Computed values

1. Tl₂CuF₈ (space group C2/m, monoclinic): r2SCAN+U net moment 0.00 μB per atom
2. MgCd₄O₅ (space group I4/m, tetragonal): r2SCAN hole mass (in the ab plane) 3.3 m_e, hole mass (along c) 0.68 m_e
3. LaCu₉Al₂ (space group I4₁/amd, tetragonal): r2SCAN volume 14.1 Å³ per atom
4. La5Cu2Bi (space group I4/mcm): r2SCAN net spin moment (with spin-orbit coupling) 0.64 μB per formula unit